Computed values

Task: estimate the r2SCAN result for CaB2C6 (space group Fmm2).
Answer: theoretical density 2.17 g cm⁻³, formation energy with respect to competing phases 41 meV per atom and E_coh 6.89 eV/atom

Task: estimate the r2SCAN+rVV10 result for TaV3Te8 (space group P-6m2).
Answer: theoretical density 7.11 g cm⁻³, formation energy with respect to competing phases 111 meV per atom, E_coh 4.00 eV/atom and N(EF) 0.30 per eV per atom

Q: What does r2SCAN give for half-Heusler MnCoSb?
A: The theoretical density is 7.84 g cm⁻³, the formation energy with respect to competing phases is 48 meV per atom, the E_coh is 3.64 eV/atom and the N(EF) is 0.68 per eV per atom.

Task: estimate the r2SCAN+D4 result for Ta2PtSe7 (space group C2/m).
Answer: theoretical density 8.12 g cm⁻³, formation energy with respect to competing phases 5 meV per atom and N(EF) 0.10 per eV per atom

Task: estimate the r2SCAN result for ZnS (space group P63mc).
Answer: theoretical density 4.13 g cm⁻³, formation energy with respect to competing phases -599 meV per atom and E_coh 3.19 eV/atom
In experiments on ZnS (phase not stated), the density is 4.09 g/cm³ (300 K). In experiments on ZnS (β, F-43m), the cohesive energy is 3.17 eV per atom (298 K).

Task: estimate the r2SCAN result for Ni5RhIn3Sn3 (space group Pmm2).
Answer: theoretical density 8.71 g cm⁻³, formation energy with respect to competing phases 33 meV per atom, E_coh 4.04 eV/atom and N(EF) 0.52 per eV per atom

Task: estimate the r2SCAN+U+rVV10 result for NaLiNi2I2O12 (space group P2).
Answer: theoretical density 4.86 g cm⁻³ and formation energy with respect to competing phases 72 meV per atom

Q: What does r2SCAN give for LiIrO3 (space group R3c)?
A: The theoretical density is 8.55 g cm⁻³, the E_coh is 4.70 eV/atom and the N(EF) is 0.573 per eV per atom.

Q: What does PBEsol give for Zr4SiN2 (space group Cmcm)?
A: The theoretical density is 6.66 g cm⁻³, the formation energy with respect to competing phases is 57 meV per atom and the N(EF) is 0.43 per eV per atom.

Q: What does PBEsol give for Tm7TiTa8C16 (space group P-1)?
A: The theoretical density is 12.20 g cm⁻³, the formation energy with respect to competing phases is 18 meV per atom and the N(EF) is 0.18 per eV per atom.

Task: estimate the r2SCAN result for SmPdAl (space group Pnma).
Answer: theoretical density 7.65 g cm⁻³, formation energy with respect to competing phases -46 meV per atom and N(EF) 0.47 per eV per atom

Task: estimate the r2SCAN result for Zr5Ga3C (space group P63/mcm).
Answer: theoretical density 6.84 g cm⁻³, formation energy with respect to competing phases 24 meV per atom, E_coh 5.69 eV/atom and N(EF) 0.71 per eV per atom

Task: estimate the r2SCAN result for In4GeS4 (space group Pa-3).
Answer: theoretical density 4.71 g cm⁻³, formation energy with respect to competing phases -16 meV per atom and E_coh 3.45 eV/atom

Task: estimate the r2SCAN result for CoV16Si7O56 (space group R-3).
Answer: theoretical density 3.03 g cm⁻³, formation energy with respect to competing phases 64 meV per atom and E_coh 5.90 eV/atom

Task: estimate the r2SCAN result for Y3Sn5 (space group Fdd2).
Answer: theoretical density 6.57 g cm⁻³, formation energy with respect to competing phases 66 meV per atom, E_coh 4.21 eV/atom and N(EF) 0.38 per eV per atom

Q: What does r2SCAN+rVV10 give for Hg8Cd15TcSe16S8 (space group P1)?
A: The theoretical density is 6.20 g cm⁻³, the formation energy with respect to competing phases is 84 meV per atom, the E_coh is 2.60 eV/atom and the N(EF) is 0.00 per eV per atom.

Task: estimate the r2SCAN result for Ti2NbSn (space group Fm-3m).
Answer: theoretical density 7.16 g cm⁻³, formation energy with respect to competing phases 65 meV per atom, E_coh 5.06 eV/atom and N(EF) 0.84 per eV per atom

Q: What does r2SCAN give for Ti4NbC4 (space group C2/m)?
A: The theoretical density is 5.30 g cm⁻³, the formation energy with respect to competing phases is 0 meV per atom, the E_coh is 7.10 eV/atom and the N(EF) is 0.30 per eV per atom.

Q: What does rev-vdW-DF2 give for BiSbTe3 (space group R3m)?
A: The theoretical density is 6.93 g cm⁻³ and the formation energy with respect to competing phases is 7 meV per atom.

Q: What does r2SCAN give for ScZr2Ni2 (space group C2/m)?
A: The theoretical density is 6.35 g cm⁻³, the formation energy with respect to competing phases is 38 meV per atom, the E_coh is 5.30 eV/atom and the N(EF) is 0.70 per eV per atom.

Task: estimate the r2SCAN result for Sc4PS2 (space group Cmcm).
Answer: theoretical density 3.49 g cm⁻³, formation energy with respect to competing phases 43 meV per atom, E_coh 5.32 eV/atom and N(EF) 0.62 per eV per atom

Q: What does r2SCAN give for Pb16AuZr15O48 (space group P1)?
A: The theoretical density is 8.10 g cm⁻³, the formation energy with respect to competing phases is 62 meV per atom and the E_coh is 5.94 eV/atom.

Task: estimate the r2SCAN result for CdAl4As3PSe (space group R3m).
Answer: theoretical density 3.95 g cm⁻³, formation energy with respect to competing phases 19 meV per atom and E_coh 3.65 eV/atom

Q: What does r2SCAN give for CeZr11O24 (space group Cm)?
A: The theoretical density is 6.14 g cm⁻³, the formation energy with respect to competing phases is 36 meV per atom and the E_coh is 7.45 eV/atom.

Task: estimate the r2SCAN+rVV10 result for BaTeSe2 (space group Pm).
Answer: theoretical density 5.60 g cm⁻³, E_coh 3.76 eV/atom and N(EF) 0.06 per eV per atom

Task: estimate the r2SCAN result for LaPdSbO6 (space group P312).
Answer: theoretical density 6.19 g cm⁻³, formation energy with respect to competing phases -38 meV per atom and E_coh 4.98 eV/atom

Q: What does r2SCAN+rVV10 give for ilmenite-type TlSbO3?
A: The theoretical density is 7.21 g cm⁻³, the formation energy with respect to competing phases is -82 meV per atom and the E_coh is 4.17 eV/atom.

Task: estimate the r2SCAN result for Cd3SeS2 (space group Fdd2).
Answer: theoretical density 5.02 g cm⁻³, formation energy with respect to competing phases 5 meV per atom and E_coh 2.73 eV/atom

Task: estimate the r2SCAN result for Y4CN (space group R-3m).
Answer: theoretical density 4.78 g cm⁻³, formation energy with respect to competing phases 50 meV per atom, E_coh 5.63 eV/atom and N(EF) 0.54 per eV per atom

Q: What does r2SCAN give for Zn2Co3O8 (space group P4332)?
A: The theoretical density is 5.51 g cm⁻³, the formation energy with respect to competing phases is 90 meV per atom and the E_coh is 4.32 eV/atom.

Task: estimate the r2SCAN result for Ta2ZnGa2Al3 (space group P-4m2).
Answer: theoretical density 8.71 g cm⁻³, formation energy with respect to competing phases 58 meV per atom, E_coh 4.49 eV/atom and N(EF) 0.23 per eV per atom

Q: What does r2SCAN+rVV10 give for ordered Cd0.8Zn0.2Te (space group I-4)?
A: The theoretical density is 5.77 g cm⁻³, the formation energy with respect to competing phases is 3 meV per atom and the E_coh is 2.47 eV/atom.